SnWSe4 [C2/m, no. 12] | rVV10 | near-Fermi-level density of states (DOS, window half-width ≈ 0.2 eV): 0.420 states/eV per atom
Ti3Co2Cu [P4/mmm, no. 123], applied [001]–[100] shear of +1.5% | DFT (PBEsol) | near-Fermi-level density of states (DOS, window half-width ≈ 0.2 eV): 1.175 states/eV per atom | strain energy per atom: 0.552 meV/atom | shear stress: 0.895 GPa
MgPd5Al2 [I4/mmm] | r2SCAN meta-GGA | near-Fermi-level density of states (DOS, window half-width ≈ 0.2 eV): 0.315 states/eV per atom | Voigt–Reuss–Hill shear modulus: 55.81 GPa | aggregate Young's modulus Y (VRH): 148.8 GPa | elastic stiffness c11: 213.3 GPa | elastic stiffness c12: 107.2 GPa | elastic stiffness c13: 130.0 GPa
LaIr2Zn2 [I4/mmm, no. 139], applied [100]–[001] shear of +1.8% | HISS | near-Fermi-level density of states (DOS, window half-width ≈ 0.2 eV): 0.279 states/eV per atom | strain energy per atom: 0.513 meV/atom | shear stress: 0.449 GPa
ZrNbCN [Pmma, no. 51], under biaxial strain of +1% in the (001) plane, other dimensions fixed | DFT (PBEsol) | near-Fermi-level density of states (DOS, window half-width ≈ 0.2 eV): 0.249 states/eV per atom | strain energy per atom: 4.867 meV/atom | mean in-plane stress σ∥ (positive = tensile): 6.929 GPa
CaCoPd2Ga4 [R-3m, no. 166], lattice fixed to that of CaCoNi2Ga4 | DFT (PBEsol) | near-Fermi-level density of states (DOS, window half-width ≈ 0.2 eV): 0.487 states/eV per atom
TiNb3W3Al [R3, no. 146], uniaxial strain ε = +1.5% along [11-20] | DFT-LDA | near-Fermi-level density of states (DOS, window half-width ≈ 0.2 eV): 0.666 states/eV per atom
Sc4In3S [Cmmm, no. 65] | HSE06 hybrid DFT | near-Fermi-level density of states (DOS, window half-width ≈ 0.2 eV): 0.428 states/eV per atom